DFT results

HSE gives the Si-for-C substitution in the near-interface region of the SiO2/4H-SiC(1-100) stack (site coordinated to 4 Si in the 4H-SiC layer, at a distance of 0.7 Å from interface 1) (remark: one site in one model; one charge is only metastable; includes a wider rearrangement of the stack; this method missed its lab check) a +4/+3 CTL referenced to the 4H-SiC VBM of -0.38 eV, an energy of the 4H-SiC CBM above the +4/+3 transition level of 3.51 eV, an E(+4/+3) − EV, with EV of amorphous SiO2 of 1.77 eV, a thermodynamic transition level (+4/+3), energy below the conduction band minimum of amorphous SiO2 of 5.70 eV, a +3/+2 CTL referenced to the 4H-SiC VBM of -0.27 eV and an energy of the 4H-SiC CBM above the +3/+2 transition level of 3.40 eV.